Compound, Symmetry, Case, Theory, Remark, ε(0)
Na2PbCdCl6, "R3, #146", "+1.5% [1-100] uniaxial strain, lateral dimensions fixed", PBEsol, -, 10.8
CsRbOsO2F4, "Cm, #8", ε_biax = -3% in the (001) plane, PBEsol, doubtful, 8.5